{"formula": "gaseous Ga(C5Me5)Me2⁺", "case": "doublet, rearranged, cation of: dimethyl(pentamethylcyclopentadienyl)gallium", "xc": "ωB97X-D3(BJ)", "shortest Ga-C distance [Å]": 1.942}
{"formula": "gaseous CH3OO", "case": "name: methylperoxyl radical", "xc": "PBE0-D3(BJ)//ωB97X-D3(BJ)", "remark": "not checked against measurements", "vertical ionization energy [eV]": 10.52, "vertical electron affinity [eV]": 0.42, "anion vertical detachment energy [eV]": 1.29}
{"formula": "elementary step Al(CH3CH(CH2)CH3)(Cp)* → Al(Cp)* + CH3CH(CH2)CH3* on the Al/Rh termination of RhAl(110)", "xc": "harmonic transition-state theory on rev-vdW-DF2", "remark": "this method missed its lab check on barriers", "log10 of the forward rate constant in s⁻¹ (200 °C)": 2.8, "log10 of the forward rate constant in s⁻¹ (300 °C)": 4.8, "log10 of the forward rate constant in s⁻¹ (400 °C)": 6.2, "log10 of the backward rate constant in s⁻¹ (300 °C, per site at unit coverages)": 4.6}
{"formula": "dititanium carbide", "sg": "Fd-3m", "lab value": "a = 8.6 Å (ordered carbon vacancies, 33 at.% C)", "xc": "r2SCAN", "lattice constant a [Å]": 8.621}
{"formula": "gaseous Si(O)H2", "case": "name: dihydridooxosilicon", "xc": "ωB97M-V without VV10//ωB97X-D3(BJ)", "dipole moment [D]": 3.84}
{"formula": "conversion of HBr and InCl2(AsH2)(H2O) to AsH3 and InBrCl2(H2O) in an aqueous medium", "case": "1 M in pure H2O, no dissociation, no explicit solvent waters", "xc": "ωB97M-V/C-PCM//B3LYP-D4", "remark": "checked against only a few measurements", "Gibbs energy of reaction at 25 °C [kJ/mol]": -43.4}
{"formula": "AlN(10-10) surface with every topmost Al capped by one NH2 and every topmost N by one H", "case": "C atom (in C4H10Al; bonded to 3 H and C; one of 2 alike) of the adsorbed product of the step N-H* + AlEt3 → N-AlEt2* + C2H6, surface coverage 1.08 nm⁻²", "xc": "HSE06 ΔSCF on r²SCAN+rVV10 geometries", "remark": "its lab check passed, but had no case like this; the product may have lower forms", "core-level C 1s binding energy (from the vacuum level of the adsorbate-free surface, calibrated to one measured line) [eV]": 288.96}
{"formula": "ion-pair production in the gas phase (e + ReO2F3 → ReOF3⁺ + O⁻ + e)", "xc": "ωB97M-V//ωB97X-D3(BJ)", "remark": "not checked against measurements", "thermochemical threshold energy at 0 K [eV]": 13.68}
{"formula": "amorphous In-Ga-Zn oxide (In:Ga:Zn = 4:2:3)", "case": "In atom (bonded to 5 O at 2.04 to 2.40 Å), defect-free, quenched sample 4", "xc": "LAK on r²SCAN geometries", "remark": "such values missed their lab check, which had only other elements; a learned potential made the glass", "quadrupole coupling C_Q of ¹¹⁵In [MHz]": 265}
{"formula": "initial complex of NbBr5 with AlI3 on the gas-phase ligand-exchange pathway to NbBr4I + AlBrI2", "case": "spin-zero state", "xc": "PW6B95-D3(BJ)//ωB97X-D3(BJ)", "remark": "not checked against measurements", "enthalpy at 298 K relative to the separated reactants [kJ/mol]": -60.3}
{"formula": "diamond (carbon)", "case": "vacancy-assisted diffusion of substitutional gallium on carbon sites, path: the lowest for long-range travel, charge -2", "xc": "PBEsol", "remark": "depends on the cell's size; the same calculation in r2SCAN missed its lab check", "migration volume (positive if pressure raises the barrier) [Å³]": 5.2, "slope of the migration barrier with tensile biaxial strain in the (001) plane (minimum over orientations) [meV/%]": -451, "slope of the migration barrier with tensile biaxial strain in the (001) plane (maximum over orientations) [meV/%]": 137, "slope of the migration barrier with tensile strain under uniaxial stress along [110] (minimum over orientations) [meV/%]": -223, "slope of the migration barrier with tensile strain under uniaxial stress along [110] (maximum over orientations) [meV/%]": 249}
{"formula": "one Ru adatom on free-standing monolayer h-BN with a four-atom hole (one N and its three neighbours) whose 6 rim atoms each carry one H", "case": "adatom binding site, substrate supercell of 74 atoms", "xc": "r²SCAN+rVV10", "highest filled level relative to the vacuum (on the atom's side) [eV]": -4.07, "lowest empty level relative to the vacuum (on the atom's side) [eV]": -2.74}
{"formula": "amorphous In-Ga-Zn oxide (In:Ga:Zn = 2:2:1)", "case": "O atom (bonded to 2 In and 2 Ga; to 2 In and 1 Ga without the defect; 2.44 Å from the defect) at interstitial H (charge -1; as H on metal; nearest metals Ga at 1.8 Å, In at 2.0 Å, In at 2.7 Å, In at 3.0 Å and Ga at 3.0 Å)", "xc": "LAK on r²SCAN geometries", "remark": "such values missed their lab check; a learned potential made the glass; usually not the lowest form at this charge", "quadrupole coupling C_Q of ¹⁷O [MHz]": 2.63}
{"formula": "H-terminated Si(111) (one H per surface Si atom)", "case": "etch step (*Si)SiF3 + HF(g) + H2O(g) → *SiH + H2O(g) + SiF4(g) (HF breaking the last Si-Si back bond, with H2O as the proton's relay), in-plane cell area of 1.15 nm²", "xc": "HSE06-D3(BJ)//r²SCAN+rVV10", "remark": "its k-points omit Γ, so the gap may be too wide", "theoretical gap of the thin slab with its surface states (before the step) [eV]": 1.85, "highest occupied level of the slab (before the step, relative to vacuum) [eV]": -5.75, "lowest unoccupied level of the slab (before the step, relative to vacuum) [eV]": -3.90, "theoretical gap of the thin slab with its surface states (at the transition state) [eV]": 1.85, "theoretical gap of the thin slab with its surface states (after the step, with any gaseous product gone) [eV]": 1.85, "highest occupied level of the slab (after the step, with any gaseous product gone, relative to vacuum) [eV]": -5.27}
{"formula": "amorphous In-Ga oxide (In:Ga = 1:5)", "case": "Ga atom (bonded to 6 O; 3.35 Å from the defect) at interstitial H (charge +1; as a hydroxyl; nearest metals In at 2.4 Å, Ga at 2.5 Å, In at 2.6 Å, Ga at 3.0 Å and Ga at 3.4 Å)", "xc": "LAK on r²SCAN geometries", "remark": "such values missed their lab check; a learned potential made the glass", "quadrupole coupling C_Q of ⁷¹Ga [MHz]": -10.9}
{"formula": "dissociation step H2(a) → 2 H(a) over Rh(111) with a Cp ligand density of 1.3 nm⁻²", "case": "A = 1.57 nm²", "xc": "optB88-vdW//rev-vdW-DF2", "remark": "the same calculation in rev-vdW-DF2 missed its lab check on clean surfaces' barriers", "reverse activation barrier from the separately adsorbed products [eV]": 0.61, "energy of the transition state relative to the gas-phase reactant [eV]": -0.31}
{"formula": "O on N's site beside a vacancy of N in free-standing monolayer h-BN", "xc": "rev-vdW-DF2", "remark": "depends on the cell's size; not checked against measurements", "binding energy (positive if they attract) (between neutral defects) [eV]": 2.91}
{"formula": "pair of neutral Sr and Bi atoms in vacuum", "case": "energies in the center-of-mass system, collision at zero impact parameter, lowest state found", "xc": "scalar-relativistic CCSD(T)", "remark": "not checked against measurements; lacks spin-orbit coupling, which matters here", "distance of closest approach (at 3 eV) [Å]": 2.263, "distance of closest approach (at 10 eV) [Å]": 1.938, "distance of closest approach (at 30 eV) [Å]": 1.622, "distance of closest approach (at 100 eV) [Å]": 1.283}
{"formula": "the reactant complex of the gas-phase protolysis RuF5 + N2H4 → Ru(NH2NH)F4 + HF", "case": "quartet", "xc": "PW6B95-D3(BJ)//ωB97X-D3(BJ)", "remark": "not checked against measurements; spin-contaminated", "enthalpy at 298 K relative to the separated reactants [kJ/mol]": -161.5}
{"formula": "amorphous Al2O3 surface with an OH density of 7.2 nm⁻²", "case": "MoCl5 adsorbed on a full inhibitor layer of (dimethylamino)trimethylsilane (bound by SiMe3(NMe2) + H* → SiC3H9* + C2H7N; 2.7 per nm²), supercell area of 1.11 nm²", "xc": "HSE06-D3(BJ)//r²SCAN+rVV10", "remark": "not checked against measurements; one patch of a glass that a learned potential made; the slab has a lower form", "molecular adsorption energy (negative if bound) [eV]": -0.83}
{"formula": "Hf0.5Zr0.5O2:Y (Pca2₁, 6.25% cation-site substitution, 1.56% of O sites vacant for charge balance)", "case": "uniform switching with polar-spacer interchange, (001) film, ε_biax = -3%, one quasirandom Hf15Zr15Y2O63 cell", "xc": "LDA", "remark": "the same calculation in r2SCAN+rVV10 missed its lab check; real films switch at far lower fields", "intrinsic coercive field from the path's steepest slope (forward) [MV/cm]": 11.4, "intrinsic coercive field from the path's steepest slope (backward) [MV/cm]": 8.6}
{"formula": "the gas-phase dissociation ScH2(NH2)⁻ → ScH(NH2) + H⁻", "xc": "ωB97M-V//ωB97X-D3(BJ)", "remark": "not checked against measurements", "dissociation energy at 0 K [eV]": 2.85}
{"formula": "gas-phase ion-pair formation e⁻ + Hguan → (CH3)2CHNHC(N(CH3)2)NC(CH3)2⁺ + H⁻ + e⁻", "case": "parent molecule: N,N'-diisopropyl-N'',N''-dimethylguanidine", "xc": "B2GP-PLYP-D3(BJ)//ωB97X-D3(BJ)", "remark": "not checked against measurements", "thermochemical threshold energy at 0 K [eV]": 7.36}
{"formula": "Ru(0001) clean surface", "case": "reaction Pt(MeCp)Me3 → C9H15Pt* + H* (dissociative adsorption), surface supercell of 1.01 nm²", "xc": "r²SCAN+rVV10", "remark": "not checked against measurements", "adsorption energy before reaction (negative if bound) [eV]": -1.77, "reaction energy (from the separated reactants to the product) [eV]": -2.39, "reaction energy (from the separated reactants to the product, at the best site found) [eV]": -2.52}